Simulation summary

Formula  Symmetry  System  Functional  Remark  Result
monoclinic Zr2C (dizirconium carbide)  C2/m  -  HISS  -  calculated Eg 0.0 eV
Cs2AgBiBr6  Fm-3m  +0.5% biaxial strain in the (001) plane  r2SCAN meta-GGA  -  E_strained − E_unstrained 0.200 meV per atom; average in-plane stress (σxx + σyy)/2 (tensile > 0) 0.213 GPa
Sn3Pb3Si2  P3m1  +1% biaxial strain in the (0001) plane  DFT-LDA  without LO-TO splitting  highest phonon wavenumber at q = 0 (without LO–TO splitting) 414 cm^-1
monoclinic BaSrH3I  C2/m  using the BaSrH3Br cell parameters  HSE06 hybrid DFT  -  calculated Eg 3.0 eV
orthorhombic V5Ni  Cmmm  at a pressure of 1.5 GPa  PET-OMat-S (machine-learned potential)  without LO-TO splitting  highest phonon wavenumber at q = 0 (without LO–TO splitting) 295 cm^-1
rhombohedral Cu2TiCl6  R3  -  r²SCAN+D3(BJ)  -  V/N 22 Å³ per atom
tetragonal CsRbHg2Bi2  P4mm  -  r²SCAN-L  -  heat of formation -0.3 eV per atom
rhombohedral CdAl4Sb4Te  R3m  -  PET-OMAD-S (machine-learned potential)  -  G_VRH 26.30 GPa; aggregate Young's modulus Y (VRH) 67.07 GPa; C11 89.64 GPa; C12 31.52 GPa; C13 27.55 GPa; C33 94.86 GPa
rhombohedral Ga4Al3P3Sb4  R3m  -  PET-OMAD-S (machine-learned potential)  -  heat of formation -0.2 eV per atom
rhombohedral CaZrBi2  R-3m  [1-100] axis strained by +2.4%, remaining dimensions unchanged  HSE06 hybrid DFT  -  calculated Eg 0.0 eV
tetragonal Ti6Ga2C  P4/mmm  uniaxial strain ε = +1% along [001]  PET-MAD-S 1.6 (machine-learned potential)  without LO-TO splitting  highest phonon wavenumber at q = 0 (without LO–TO splitting) 727 cm^-1
orthorhombic Zr3Co  Cmcm  sheared by +0.75% between the [010] and [001] axes  HSE06 hybrid DFT  -  electronic density of states near the Fermi level (within about 0.2 eV) 0.876 states/eV per atom; E_strained − E_unstrained 0.196 meV per atom; τ 0.414 GPa